Computed values

Sr6N2Te3 (I4/mmm) by r2SCAN+rVV10 -> hole mass (in the ab plane) 0.95 m_e, hole mass (along c) 3.4 m_e